DFT results

| compound | symmetry | case | method | mean NN distance [angstrom] | film thickness measured between the outermost atomic centers [angstrom] | shortest nearest-neighbor distance [angstrom] |
|---|---|---|---|---|---|---|
| CaRh₂GeP | I4mm | (100) surface, film 10.1 angstroms in thickness | r2SCAN | 2.471 | 8.557 | 2.259 |
| MgHg2Zn2Te5 | Imm2 | (100) surface, 6.7 Å film | HSE06 | 2.703 | 5.064 | 2.619 |
| IrRhZnAl | F-43m | (110) surface, film 4.2 angstroms in thickness | r2SCAN | 2.531 | 2.465 | 2.504 |
| Rh5Cu | C2/m | (010) surface, 3.8 Å film | r2SCAN | 2.555 | 1.945 | 2.543 |
| Nb3Rh7 | C2/m | (100) surface, 6.9 Å film | r2SCAN | 2.573 | 5.171 | 2.535 |
| Rh₅Ge₃ | Pbam | (100) surface, film 13.5 angstroms in thickness | r2SCAN | 2.435 | 12.43 | 2.362 |
| BaSn₂O₃ | C2/c | (110) surface, film 5.0 angstroms in thickness | HSE06 | 2.149 | 3.140 | 2.032 |
| TiRhCu | I4mm | (110) surface, film 11.1 angstroms in thickness | r2SCAN | 2.539 | 8.966 | 2.428 |